DFT results

| Compound | Symmetry | Functional | Formation energy per atom [eV/atom] |
|---|---|---|---|
| LaPdPb2Si | I4mm | r²SCAN | -0.49 |